compound & space group & system & method & result \\
\hline
MoTaCr2C4 & P2/m & - & DFT (PBEsol) & density of states within about 0.2 eV of the Fermi level 0.599 states/eV per atom; spin polarisation near the Fermi level 38.36 %; shear modulus (Hill average) 180.4 GPa; Young's modulus (Hill average) 453.1 GPa; largest spin moment on one atom 1.637 μB; Poisson's ratio (Hill average) 0.256 \\
Pd7Hf & Fm-3m & under 3 GPa pressure & r2SCAN meta-GGA & density of states within about 0.2 eV of the Fermi level 0.795 states/eV per atom; shear modulus (Hill average) 68.25 GPa; Young's modulus (Hill average) 184.4 GPa; elastic constant C11 253.8 GPa; elastic constant C12 181.6 GPa; elastic constant C44 104.3 GPa \\
rock-salt cerium(III) nitride & - & under biaxial strain of +0.5% in the (111) plane & DFT-LDA & density of states within about 0.2 eV of the Fermi level 1.423 states/eV per atom; mean Fermi velocity 2.011 10⁵ m/s \\
Pb2InAl2PtSr3 & Amm2 & - & rMS-RPBEl & density of states within about 0.2 eV of the Fermi level 0.389 states/eV per atom \\
InLa2Te & Cmcm & - & SCAN+rVV10 & density of states within about 0.2 eV of the Fermi level 0.655 states/eV per atom \\
Ir2NiSi2 & P-3m1 & with the lattice vectors of RuIr2Si2 & LDA (VWN) & density of states within about 0.2 eV of the Fermi level 0.566 states/eV per atom \\
Ga2InAu2 & P6_3/mmc & +3% uniaxial deformation along [0001], cell otherwise fixed & LAK & density of states within about 0.2 eV of the Fermi level 0.302 states/eV per atom \\
FeCo4Ni2 & R3m & - & MGGAC & density of states within about 0.2 eV of the Fermi level 0.858 states/eV per atom; spin polarisation near the Fermi level -70.00 %; largest spin moment on one atom 2.764 μB \\
Al5Cr2V2 & Immm & under biaxial strain of +1% in the (001) plane & optPBE-vdW & density of states within about 0.2 eV of the Fermi level 0.746 states/eV per atom; spin polarisation near the Fermi level -3.14 %; largest spin moment on one atom 1.165 μB \\
Zr4Hf4CN & C2/m & - & HSE12s & density of states within about 0.2 eV of the Fermi level 0.625 states/eV per atom \\
A15 V3Ge & Pm-3n & - & WC & density of states within about 0.2 eV of the Fermi level 1.577 states/eV per atom \\
ordered CdSe0.5Te0.5 & Amm2 & - & MS2 & density of states within about 0.2 eV of the Fermi level 0.201 states/eV per atom; mean Fermi velocity 4.793 10⁵ m/s \\